Simulation summary

| Compound | System | Functional | Remark | C 1s binding energy (referenced to the vacuum level of the adsorbate-free surface, calibrated to one measured line) [eV] |
|---|---|---|---|---|
| hydroxylated α-cristobalite SiO2(101) (single silanols, 4.9 OH/nm²) | C atom (in a molecule with no bond to the surface; bonded to 3 H and N; one of 2 alike) of intact adsorbed HNMe2, coverage 0.61 per nm² | r²SCAN ΔSCF on r²SCAN+rVV10 geometries | its lab check passed, but had no case like this | 291.32 |